Within r²SCAN ΔSCF on r²SCAN+rVV10 geometries, a surface N atom (bonded to 3 Ti, and to Al of the adsorbate; level with the adsorbate-free surface's top heavy atom) beside intact adsorbed AlMe2Cl on TiN(111), with a full layer of NH in the places of the next N (coverage 1.08 per nm²) (remark: its lab check passed, but had no case like this; an idealized termination; a bond of the surface opens) is found to have a N 1s core-level binding energy relative to E_F (calibrated against one experimental peak) of 395.89 eV, a binding energy offset of the nitrogen 1s photoemission peak from the substrate's own peak of -1.33 eV, a N 1s BE shift from the substrate line (initial-state part only) of -1.42 eV and a N 1s final-state shift vs. the substrate line of 0.09 eV.
Within r²SCAN ΔSCF on r²SCAN+rVV10 geometries, an N atom (bonded to 2 C and In, and to Ga of the surface; one of 2 alike) of intact adsorbed In(NMe2)3 on amorphous InGaZnO4 surface at a coverage of 6.9 OH per nm² (adsorbed at a surface density of 0.86 × 10¹⁴ per cm²) (remark: its lab check passed, but had no case like this; one small patch, and a learned potential made the glass; the surface is metastable, as it has a lower form) is found to have a N 1s core ionization energy (relative to the vacuum level of the surface with no adsorbate, calibrated using one experimental peak) of 403.90 eV.
Within PBEsol ΔSCF on r²SCAN+rVV10 geometries, an N atom (bonded to 2 H and N, and to Si of the surface) of intact adsorbed N2H4 on α-cristobalite SiO2(101) with 4.9 F per nm² (coverage 0.61 per nm²) (remark: its lab check passed, but had no case like this) is found to have a N 1s core ionization energy (relative to the vacuum level of the surface with no adsorbate, calibrated using one experimental peak) of 407.99 eV.
A surface N atom (bonded to 3 Si; 2.0 Å below the adsorbate-free surface's top heavy atom) beside reacted acetylacetone (enol) (split into C5H7O2 (on Si) and H (on N)) on bare (10-10)-oriented β-Si3N4 surface (adsorbed at a surface density of 0.76 × 10¹⁴ per cm²) was studied in PBEsol ΔSCF on r²SCAN+rVV10 geometries (remark: its lab check passed, but had no case like this; other products may be lower), where its N 1s core ionization energy (relative to the vacuum level of the surface with no adsorbate, calibrated using one experimental peak) equals 403.22 eV and its binding energy offset of the nitrogen 1s photoemission peak from the substrate's own peak equals -0.44 eV.
A surface N atom (bonded to 2 H and Al, and to Mg of the adsorbate; donating an H bond to N; level with the adsorbate-free surface's top heavy atom) beside the adsorbed product of the step N-H* + MgCp2 → N-Mg(C5H5)* + CpH on AlN(10-10) surface with every topmost Al capped by one NH2 and every topmost N by one H (adsorbed at a surface density of 1.08 × 10¹⁴ per cm²) was studied in HSE06 ΔSCF on r²SCAN+rVV10 geometries (remark: its lab check passed, but had no case like this; the product may have lower forms), where its N 1s core ionization energy (relative to the vacuum level of the surface with no adsorbate, calibrated using one experimental peak) equals 402.45 eV and its binding energy offset of the nitrogen 1s photoemission peak from the substrate's own peak equals 1.51 eV.
Within HSE06 ΔSCF on r²SCAN+rVV10 geometries, an N atom (in C4H12N2Zr; bonded to 2 C and Zr) of the adsorbed product of the step O-H* + O-Zr(NMe2)3* → (O)2Zr(NMe2)2* + HNMe2 (earlier: Zr(NMe2)4 binds at O-H and loses NMe2 as HNMe2) on hydroxylated m-HfO2(-111) with terminal and bridging OH coverages of 2.3 and 2.3 nm⁻² (adsorbed at a surface density of 0.76 × 10¹⁴ per cm²) (remark: its lab check passed, but had no case like this; the product may have lower forms) is found to have a N 1s core ionization energy (relative to the vacuum level of the surface with no adsorbate, calibrated using one experimental peak) of 402.64 eV.
Within PBEsol ΔSCF on r²SCAN+rVV10 geometries, an N atom (in NH2; bonded to 2 H, and to Si of the surface) of reacted NH (turned into NH2 (with H from the slab, on Si)) on dimerized (100) surface of Si0.5Ge0.5 with (2×1) periodicity and one hydrogen atom adsorbed on each dimer atom (adsorbed at a surface density of 0.82 × 10¹⁴ per cm²) (remark: one random arrangement of the alloy; other products may be lower) is found to have a N 1s core ionization energy (relative to the vacuum level of the surface with no adsorbate, calibrated using one experimental peak) of 403.06 eV.
An N atom (bonded to H, N and C) of intact adsorbed benzotriazole on bare CoSi2(111), ending in a Si-Co-Si trilayer (coverage 0.91 per nm²) was studied in RPBE ΔSCF on r²SCAN+rVV10 geometries (remark: its lab check passed, but had no case like this), where its N 1s core-level binding energy relative to E_F (calibrated against one experimental peak) equals 401.14 eV.
An N atom (in C4H13N2Si; bonded to 2 C and Si) of reacted SiH(NMe2)3 (split into C4H13N2Si (on Ga and N) and C2H6N (on Ga)) on GaN(10-10) (clean surface) (adsorbed at a surface density of 1.01 × 10¹⁴ per cm²) was studied in r²SCAN ΔSCF on r²SCAN+rVV10 geometries (remark: its lab check passed, but had no case like this; other products may be lower), where its N 1s core ionization energy (relative to the vacuum level of the surface with no adsorbate, calibrated using one experimental peak) equals 403.70 eV, its binding energy offset of the nitrogen 1s photoemission peak from the substrate's own peak equals 1.91 eV, its N 1s BE shift from the substrate line (initial-state part only) equals 0.42 eV and its N 1s final-state shift vs. the substrate line equals 1.49 eV.
An N atom (in C8H22N2Si; bonded to 2 H, C and Si) of reacted SiH2(NHtBu)2 (turned into C8H23N2Si (with H from the slab, on Ru)) on Ru(0001), with a full layer of H in fcc hollows (coverage 0.63 per nm²) was studied in RPBE ΔSCF on r²SCAN+rVV10 geometries (remark: its lab check passed, but had no case like this; other products may be lower), where its N 1s core-level binding energy relative to E_F (calibrated against one experimental peak) equals 400.85 eV.
An N atom (bonded to N and C) of intact adsorbed benzotriazole on pristine anatase TiO2(101) (adsorbed at a surface density of 0.86 × 10¹⁴ per cm²) was studied in HSE06 ΔSCF on r²SCAN+rVV10 geometries (remark: its lab check passed, but had no case like this), where its N 1s core ionization energy (relative to the vacuum level of the surface with no adsorbate, calibrated using one experimental peak) equals 405.17 eV.
Within RPBE ΔSCF on r²SCAN+rVV10 geometries, an N atom (bonded to 2 C and Al, and to Mo of the surface; one of 3 alike) of intact adsorbed Al(NMe2)3 on adsorbate-free Mo(110) (adsorbed at a surface density of 0.89 × 10¹⁴ per cm²) (remark: its lab check passed, but had no case like this) is found to have a N 1s core-level binding energy relative to E_F (calibrated against one experimental peak) of 398.82 eV.